With r2SCAN meta-GGA, we obtain for the (10-2) surface of Ni3Pd11Sb2 [C2/m] a work function of 4.8 eV.
Calculations on SnGaBi2Te6 [P2_1/m] with r2SCAN+rVV10 yield a volume of 33 Å³/atom.
With the RPA on the rivals' mixture (on r2SCAN's orbitals), we obtain for ScRhB [P-62m] an energy above the rivals' mixture by the RPA of 98 meV per atom.
With r2SCAN meta-GGA, we obtain for Ga2IrFe4Mn [Pmm2] a largest atomic moment of 3.48 μB, a magnetisation of 0.00 T, a size of the spin polarisation at Fermi level of 0.00 % and a lead of parallel spins over the best other order of -9 meV per magnetic atom.
With PET-MAD, harmonic, on a structure that the potential relaxed and DFT didn't, we obtain for CuAgCaCl4 [Pnma] a lowest optical phonon at Γ (negative if imaginary) by a learned potential of 18 cm⁻¹, a highest phonon at Γ without the LO shift by a learned potential of 285 cm⁻¹, a lowest phonon among the waves that double the cell (negative if imaginary) by a learned potential of 15 cm⁻¹, a most imaginary phonon (negative, or 0 if there is none) by a learned potential of 0 cm⁻¹, a top of the phonon spectrum by a learned potential of 285 cm⁻¹ and a mean phonon frequency by a learned potential of 134 cm⁻¹.
With r2SCAN meta-GGA, we obtain for Fe8Nb3Hf [P3m1] a net magnetic moment of 1.4 μB/atom.
With r2SCAN+rVV10, we obtain for Bi4Se5 [P21/m] a density of 7.69 g/cm³, an energy above competing phases of 13 meV/atom, a cohesive energy of 3.03 eV/atom and a states at Fermi level of 0.00 per eV per atom.
With rev-vdW-DF2, we obtain for PtSbS [P2_13] a formation energy of -0.4 eV/atom.
With r2SCAN+rVV10, we obtain for GeTa2Te6 [C2/m] a formation energy of -0.2 eV/atom.
With r2SCAN meta-GGA, we obtain for IrLa2CaO6 [C2/c] a net magnetic moment of 0.0 μB/atom.
Calculations on Ag6O7Se2 [R-3m] with HSE06 hybrid DFT yield a volume of 16 Å³/atom.
With r2SCAN meta-GGA, we obtain for In2SrGeO6 [P2_1/c] a net magnetic moment of 0.0 μB/atom.
Calculations on CdPbCs2O4 [I-4] with r2SCAN meta-GGA yield a volume of 22 Å³/atom.
Calculations on WPtSe3 [P2_1/c] with r2SCAN+rVV10 yield a volume of 22 Å³/atom.
Calculations on SnCr2Te5 [P3] with r2SCAN+rVV10 yield a density of 6.30 g/cm³, an energy above competing phases of 24 meV/atom, a cohesive energy of 3.27 eV/atom and a states at Fermi level of 0.37 per eV per atom.
Calculations on HfGaScO5 [Pnnm] with r2SCAN meta-GGA yield a net magnetic moment of 0.0 μB/atom.